Ge, Au_Ge defect, at the measured lattice, charge -2, spin 1/2, about Cs symmetry, nucleus: Ge with 3 Ge at 2.43 to 2.46 Å and 1 Au at 2.45 Å, with the most spin
functional: r2SCAN on HSE06 geometries
remark: sensitive to the k-mesh; rough, as it's sensitive to the k-mesh; the isotropic part lacks core polarization
isotropic ⁷³Ge hyperfine constant: -84.8 MHz
⁷³Ge axial hyperfine parameter b (defined by A∥ = a + 2b): -9.35 MHz